DFT results

transition-state theory on r²SCAN+rVV10 run on amorphous SiO2 with 4.1 OH/nm², reaction O-H* + SiHCl3 → O-SiHCl2* + HCl, cell footprint 1.45 nm², gas pressure set to 10 Pa (remark: not checked against measurements; one patch of a glass that a learned potential made; the reference surface relaxed to a lower form; the slab has a lower form) finished: Arrhenius activation energy for desorption of the gaseous product at 250 °C = 0.37 eV, lg(A/s⁻¹), desorption of the gaseous product, T = 250 °C = 15.4, log10(k_des/s⁻¹) of the gaseous product at 250 °C = 11.9
transition-state theory on optB88-vdW//r²SCAN+rVV10 run on bare TiN(100), reaction [C2H3O2]* + Mo(PhEt)2 → [C2H3O2]Mo(PhEt)* + PhEt (Mo(PhEt)2 = bis(ethylbenzene)molybdenum) at a full inhibitor layer of acetic acid (bound by AcOH → C2H3O2* + ½ H2; 5.6 per nm²), 1.78 nm² cell, gas at 10 Pa (remark: not checked against measurements; with estimated vibrations) finished: Arrhenius activation energy for desorption of the gaseous product at 250 °C = 0.67 eV, log10(k_des/s⁻¹) of the gaseous product at 250 °C = 9.7
transition-state theory on rev-vdW-DF2//r²SCAN+rVV10 run on amorphous Al2O3 with 7.2 OH per nm², reaction O-H* + SiPh(OMe)3 → O-SiPh(OMe)2* + MeOH (SiPh(OMe)3 = trimethoxy(phenyl)silane), 2.22 nm² cell, gas at 10 Pa (remark: not checked against measurements; one patch of a glass that a learned potential made; the slab has a lower form; with estimated vibrations) finished: Arrhenius activation energy for desorption of the gaseous product at 250 °C = 0.68 eV, log10(k_des/s⁻¹) of the gaseous product at 250 °C = 10.1
transition-state theory on rev-vdW-DF2//r²SCAN+rVV10 run on clean Mo(110), reaction C2H5S* + H2 → C2H6S + H* at a full inhibitor layer of diethyl sulfide (bound by Et2S → C2H5S* + C2H5*; 2.6 per nm²), cell footprint 1.54 nm², gas pressure set to 10 Pa (remark: r2SCAN+rVV10 missed its lab check on layers' densities and losses; the reference surface relaxed to a lower form) finished: Arrhenius activation energy for desorption of the gaseous product at 250 °C = 1.34 eV, log10(k_des/s⁻¹) of the gaseous product at 250 °C = 5.1
transition-state theory on r²SCAN+rVV10 run on hydroxylated m-ZrO2(-111), bridging OH coverage 4.5 nm⁻², reaction [C4H8O]H* + Ru(EtCp)2 → [C4H8O]Ru(EtCp)* + EtCpH (Ru(EtCp)2 = bis(ethylcyclopentadienyl)ruthenium) at a full inhibitor layer of butanal (bound by butanal + H* → C4H9O*; 3.0 per nm²), cell footprint 1.33 nm², gas pressure set to 10 Pa (remark: not checked against measurements; the separated products may be too high; with estimated vibrations) finished: Arrhenius activation energy for desorption of the gaseous product at 250 °C = 0.39 eV, lg(A/s⁻¹), desorption of the gaseous product, T = 250 °C = 16.3, log10(k_des/s⁻¹) of the gaseous product at 250 °C = 12.6
transition-state theory on r²SCAN+rVV10 run on amorphous HfO2 with 6.7 OH/nm², reaction [C4H4N]* + HfCp(NMe2)3 → NMe2* + [C4H4N]Hf(C5H5)(NMe2)2 (HfCp(NMe2)3 = (cyclopentadienyl)tris(dimethylamido)hafnium) at a full inhibitor layer of pyrrole (bound by pyrrole + OH* → C4H4N* + H2O; 3.3 per nm²), less one molecule per cell,, cell footprint 1.19 nm², gas pressure set to 10 Pa (remark: not checked against measurements; one patch of a glass that a learned potential made; with estimated vibrations) finished: Arrhenius activation energy for desorption of the gaseous product at 250 °C = 1.14 eV, lg(A/s⁻¹), desorption of the gaseous product, T = 250 °C = 20.3, log10(k_des/s⁻¹) of the gaseous product at 250 °C = 9.4
transition-state theory on optB88-vdW//r²SCAN+rVV10 run on amorphous Si3N4 surface with 4.3 NH2 nm⁻² and 4.3 NH nm⁻², reaction NH2* + BuSH → SBu* + NH3 (BuSH = butanethiol), cell footprint 1.16 nm², gas pressure set to 10 Pa (remark: not checked against measurements; its edge-sharing tetrahedra may be unusually reactive; one patch of a glass that a learned potential made; the slab has a lower form) finished: Arrhenius activation energy for desorption of the gaseous product at 250 °C = 0.46 eV, log10(k_des/s⁻¹) of the gaseous product at 250 °C = 10.4
transition-state theory on optB88-vdW//r²SCAN+rVV10 run on bare Cu(111), reaction [C4H9S]* + AlMe2(OiPr) → Me* + [C4H9S]AlMe(OiPr) (AlMe2(OiPr) = isopropoxodimethylaluminium) at a full inhibitor layer of butanethiol (bound by BuSH → C4H9S* + ½ H2; 6.1 per nm²), less one molecule per cell,, 1.48 nm² cell, gas at 10 Pa (remark: not checked against measurements; the separated products may be too high; with estimated vibrations) finished: Arrhenius activation energy for desorption of the gaseous product at 250 °C = 1.13 eV, log10(k_des/s⁻¹) of the gaseous product at 250 °C = 8.6
transition-state theory on HSE06-D3(BJ)//r²SCAN+rVV10 run on amorphous WO3 surface bearing 4.1 OH groups per square nanometer, a model of the native oxide on W metal, reaction O-H* + MoCp2H2 → O-MoH2(C5H5)* + CpH (MoCp2H2 = bis(cyclopentadienyl)dihydridomolybdenum), cell footprint 1.46 nm², gas pressure set to 10 Pa (remark: not checked against measurements; one patch of a glass that a learned potential made) finished: Arrhenius activation energy for desorption of the gaseous product at 250 °C = 1.22 eV, log10(k_des/s⁻¹) of the gaseous product at 250 °C = 7.2
transition-state theory on ωB97M-V//r²SCAN+rVV10 run on AlN(0001) surface terminated by NH2 on three quarters of the top Al and by NH3 on the remaining quarter, reaction N-H* + Hf(MeCp)2Me2 → N-Hf(MeCp)2Me* + CH4 (with that N pulled off the surface in the product's settled form, so that the unit has no bond to the surface; Hf(MeCp)2Me2 = dimethylbis(methylcyclopentadienyl)hafnium), cell footprint 1.00 nm², gas pressure set to 10 Pa (remark: not checked against measurements; a product has no bond to the surface, and might desorb; the polar slab has an unscreened field) finished: Arrhenius activation energy for desorption of the gaseous product at 250 °C = 0.16 eV, log10(k_des/s⁻¹) of the gaseous product at 250 °C = 11.5
transition-state theory on rev-vdW-DF2//r²SCAN+rVV10 run on amorphous Ta2O5 with 4.7 OH/nm², reaction O-H* + MoO2(acac)2 → O-MoO2(acac)* + Hacac (MoO2(acac)2 = bis(acetylacetonato)dioxomolybdenum), cell footprint 1.27 nm², gas pressure set to 10 Pa (remark: not checked against measurements; one patch of a glass that a learned potential made; the slab has a lower form) finished: Arrhenius activation energy for desorption of the gaseous product at 250 °C = 0.83 eV, log10(k_des/s⁻¹) of the gaseous product at 250 °C = 10.5
transition-state theory on rev-vdW-DF2//r²SCAN+rVV10 run on clean W(110), reaction [C2H3O2]* + Mo(C6H6)2 → [C2H3O2]Mo(C6H6)* + C6H6 at a full inhibitor layer of acetic acid (bound by AcOH → C2H3O2* + ½ H2; 7.4 per nm²), cell footprint 1.48 nm², gas pressure set to 10 Pa (remark: not checked against measurements; with estimated vibrations) finished: Arrhenius activation energy for desorption of the gaseous product at 250 °C = 0.59 eV, log10(k_des/s⁻¹) of the gaseous product at 250 °C = 11.0
transition-state theory on rev-vdW-DF2//r²SCAN+rVV10 run on amorphous InGaZnO4 with 6.9 OH/nm², reaction [C6H6N]* + MoO2Cl2 → Cl* + [C6H6N]MoO2Cl at a full inhibitor layer of aniline (bound by aniline + OH* → C6H6N* + H2O; 4.3 per nm²), less one molecule per cell,, cell footprint 1.16 nm², gas pressure set to 10 Pa (remark: not checked against measurements; in the adsorbed product the ligand only bridges to the surface; one patch of a glass that a learned potential made; the slab has a lower form; with estimated vibrations) finished: Arrhenius activation energy for desorption of the gaseous product at 400 °C = 0.94 eV, log10(k_des/s⁻¹) of the gaseous product at 400 °C = 10.9
transition-state theory on optB88-vdW//r²SCAN+rVV10 run on amorphous TiO2 with 4.1 OH/nm², reaction O-[C3H9Si]* + Ru(EtCp)2 → O-Ru(EtCp)* + [C3H9Si]EtCp (Ru(EtCp)2 = bis(ethylcyclopentadienyl)ruthenium) at a full inhibitor layer of (dimethylamino)trimethylsilane (bound by SiMe3(NMe2) + H* → SiC3H9* + C2H7N; 3.4 per nm²), cell footprint 1.46 nm², gas pressure set to 10 Pa (remark: not checked against measurements; one patch of a glass that a learned potential made; with estimated vibrations) finished: Arrhenius activation energy for desorption of the gaseous product at 250 °C = 1.13 eV, log10(k_des/s⁻¹) of the gaseous product at 250 °C = 7.2
transition-state theory on rev-vdW-DF2//r²SCAN+rVV10 run on Si(100)-(2×1) surface with one OH and one H per dimer and all OH groups aligned on one side of the row, reaction OH* + BuSH → SBu* + H2O (BuSH = butanethiol), cell footprint 1.18 nm², gas pressure set to 10 Pa (remark: not checked against measurements) finished: Arrhenius activation energy for desorption of the gaseous product at 250 °C = 0.37 eV, log10(k_des/s⁻¹) of the gaseous product at 250 °C = 12.4
transition-state theory on r²SCAN+rVV10 run on bare Ru(0001), reaction C4H9S* + H2 → BuSH + H* at a full inhibitor layer of butanethiol (bound by BuSH → C4H9S* + ½ H2; 5.7 per nm²), 1.57 nm² cell, gas at 10 Pa (remark: this method missed its lab check on layers' densities and losses) finished: Arrhenius activation energy for desorption of the gaseous product at 250 °C = 1.02 eV, lg(A/s⁻¹), desorption of the gaseous product, T = 250 °C = 19.0, log10(k_des/s⁻¹) of the gaseous product at 250 °C = 9.1